According to r²SCAN+rVV10, the (001) orthorhombic PdSe₂ surface (Pbca) (Se termination above Pd) has a mean in-plane tensile surface stress of 0.5 N/m. According to r²SCAN+rVV10, the (100) Rb₅GeP₃ surface (Pnma) (Rb termination above Rb and P) has a mean in-plane tensile surface stress of 0.5 N/m.